Y4SnSb2Se (P2/m, monoclinic) by r2SCAN+rVV10 → interband imaginary permittivity ε″ at 0.5 eV 23, interband imaginary permittivity ε″ at 0.75 eV 18, interband imaginary permittivity ε″ at 1 eV 14, interband imaginary permittivity ε″ at 1.25 eV 12, interband imaginary permittivity ε″ at 1.5 eV 11, interband imaginary permittivity ε″ at 2 eV 11
MnRu2Zn (P4/mmm, tetragonal) by r2SCAN → interband imaginary permittivity ε″ at 3 eV 19, interband imaginary permittivity ε″ at 5 eV 7.8
SrAu6Ga (R-3m, rhombohedral) by r2SCAN → interband imaginary permittivity ε″ at 0.5 eV 68, interband imaginary permittivity ε″ at 0.75 eV 62, interband imaginary permittivity ε″ at 1 eV 35, interband imaginary permittivity ε″ at 1.25 eV 26, interband imaginary permittivity ε″ at 1.5 eV 28, interband imaginary permittivity ε″ at 2 eV 17
Ca5YbO6 (C2/m, monoclinic) by r2SCAN → interband imaginary permittivity ε″ at 0.5 eV 4.8, interband imaginary permittivity ε″ at 0.75 eV 3.0, interband imaginary permittivity ε″ at 1 eV 2.1, interband imaginary permittivity ε″ at 1.25 eV 1.6, interband imaginary permittivity ε″ at 1.5 eV 1.3, interband imaginary permittivity ε″ at 2 eV 0.93
ThRu2Ge2 (I4/mmm, tetragonal) by r2SCAN → interband imaginary permittivity ε″ at 3 eV 12, interband imaginary permittivity ε″ at 5 eV 12
V3Cr2Ru (P4/mmm, tetragonal) by r2SCAN → interband imaginary permittivity ε″ at 0.5 eV 43, interband imaginary permittivity ε″ at 0.75 eV 26, interband imaginary permittivity ε″ at 1 eV 22, interband imaginary permittivity ε″ at 1.25 eV 26, interband imaginary permittivity ε″ at 1.5 eV 29, interband imaginary permittivity ε″ at 2 eV 40
MgRh3In2 (P4/mmm, tetragonal) by r2SCAN → interband imaginary permittivity ε″ at 3 eV 9.7, interband imaginary permittivity ε″ at 5 eV 9.0
MoNi (Cmcm, orthorhombic) by r2SCAN → interband imaginary permittivity ε″ at 3 eV 28, interband imaginary permittivity ε″ at 5 eV 10
Nb3VSn2C2 (P3m1, trigonal) by r2SCAN → interband imaginary permittivity ε″ at 3 eV 16, interband imaginary permittivity ε″ at 5 eV 15
Ba2NiRhBi4 (Amm2, orthorhombic) by r2SCAN+rVV10 → interband imaginary permittivity ε″ at 0.5 eV 49, interband imaginary permittivity ε″ at 0.75 eV 36, interband imaginary permittivity ε″ at 1 eV 32, interband imaginary permittivity ε″ at 1.25 eV 21, interband imaginary permittivity ε″ at 1.5 eV 18, interband imaginary permittivity ε″ at 2 eV 14
La4HfAs5 (I4, tetragonal) by r2SCAN+rVV10 → interband imaginary permittivity ε″ at 0.5 eV 7.5, interband imaginary permittivity ε″ at 0.75 eV 2.5, interband imaginary permittivity ε″ at 1 eV 0.95, interband imaginary permittivity ε″ at 1.25 eV 2.1, interband imaginary permittivity ε″ at 1.5 eV 6.8, interband imaginary permittivity ε″ at 2 eV 9.7
Mg8Ni2In (C2/m) by r2SCAN → interband imaginary permittivity ε″ at 0.5 eV 95, interband imaginary permittivity ε″ at 0.75 eV 62, interband imaginary permittivity ε″ at 1 eV 46, interband imaginary permittivity ε″ at 1.25 eV 39, interband imaginary permittivity ε″ at 1.5 eV 38, interband imaginary permittivity ε″ at 2 eV 26
Li4Y3ThS8 (R-3m, rhombohedral) by r2SCAN → interband imaginary permittivity ε″ at 3 eV 0.06, interband imaginary permittivity ε″ at 5 eV 5.2
Mg2NiSn2 (I41/amd, tetragonal) by r2SCAN → interband imaginary permittivity ε″ at 3 eV 12, interband imaginary permittivity ε″ at 5 eV 4.5
TbCu4Ag (F-43m, cubic) by r2SCAN → interband imaginary permittivity ε″ at 3 eV 9.5, interband imaginary permittivity ε″ at 5 eV 6.1
Co2PdPt3 (P4/mmm, tetragonal) by r2SCAN → interband imaginary permittivity ε″ at 0.5 eV 93, interband imaginary permittivity ε″ at 0.75 eV 63, interband imaginary permittivity ε″ at 1 eV 53, interband imaginary permittivity ε″ at 1.25 eV 38, interband imaginary permittivity ε″ at 1.5 eV 35, interband imaginary permittivity ε″ at 2 eV 24
RaHfAs2 (R-3m, rhombohedral) by r2SCAN+rVV10 → interband imaginary permittivity ε″ at 3 eV 7.0, interband imaginary permittivity ε″ at 5 eV 9.9
Pd2PtAg5 (Immm, orthorhombic) by r2SCAN → interband imaginary permittivity ε″ at 0.5 eV 63, interband imaginary permittivity ε″ at 0.75 eV 40, interband imaginary permittivity ε″ at 1 eV 29, interband imaginary permittivity ε″ at 1.25 eV 24, interband imaginary permittivity ε″ at 1.5 eV 19, interband imaginary permittivity ε″ at 2 eV 14
Ba3In2Ge3 (Cmcm, orthorhombic) by r2SCAN → interband imaginary permittivity ε″ at 0.5 eV 16, interband imaginary permittivity ε″ at 0.75 eV 14, interband imaginary permittivity ε″ at 1 eV 15, interband imaginary permittivity ε″ at 1.25 eV 15, interband imaginary permittivity ε″ at 1.5 eV 16, interband imaginary permittivity ε″ at 2 eV 21
VNiCuZn (P4mm, tetragonal) by r2SCAN → interband imaginary permittivity ε″ at 3 eV 17, interband imaginary permittivity ε″ at 5 eV 7.0
Y5As4P (I4/m, tetragonal) by r2SCAN → interband imaginary permittivity ε″ at 0.5 eV 0.70, interband imaginary permittivity ε″ at 0.75 eV 0.36, interband imaginary permittivity ε″ at 1 eV 5.6, interband imaginary permittivity ε″ at 1.25 eV 10, interband imaginary permittivity ε″ at 1.5 eV 12, interband imaginary permittivity ε″ at 2 eV 10
SrLa2SbN (P4/mmm, tetragonal) by r2SCAN+rVV10 → interband imaginary permittivity ε″ at 0.5 eV 24, interband imaginary permittivity ε″ at 0.75 eV 22, interband imaginary permittivity ε″ at 1 eV 11, interband imaginary permittivity ε″ at 1.25 eV 8.1, interband imaginary permittivity ε″ at 1.5 eV 4.6, interband imaginary permittivity ε″ at 2 eV 2.5
Pd5SbAs (P4/mmm, tetragonal) by r2SCAN → interband imaginary permittivity ε″ at 0.5 eV 48, interband imaginary permittivity ε″ at 0.75 eV 26, interband imaginary permittivity ε″ at 1 eV 23, interband imaginary permittivity ε″ at 1.25 eV 21, interband imaginary permittivity ε″ at 1.5 eV 21, interband imaginary permittivity ε″ at 2 eV 20
LaNb6Sn6 (P6/mmm, hexagonal) by r2SCAN → interband imaginary permittivity ε″ at 3 eV 17, interband imaginary permittivity ε″ at 5 eV 13